Simulation summary

Q: What does transition-state theory on optB88-vdW//r²SCAN+rVV10 (no better than guessing on published processes) give for the initial uptake of dimethylbis(methylcyclopentadienyl)hafnium after the inhibitor aniline (100 Pa; a layer with a one-molecule gap in each cell wherever it stays) on clean W(110) vs. amorphous SiO$_{2}$ with 4.1 OH/nm² (p$_{precursor}$ = 10 Pa) (remark: r2SCAN+rVV10 missed its lab check on sticking probabilities; first steps on ideal surfaces, not a film's selectivity; one patch of a glass that a learned potential made; the slab has a lower form; this approach missed its lab check on selectivity; uptake on W(110) may be too high)?
A: The log10 of the uptake selectivity for W(110) over SiO$_{2}$ (ratio of rates) at 150 °C is 0.0, the log10 of the uptake selectivity for W(110) over SiO$_{2}$ (ratio of rates) at 250 °C is -0.2 and the log10 of the uptake selectivity for W(110) over SiO$_{2}$ (ratio of rates) at 350 °C is -0.6.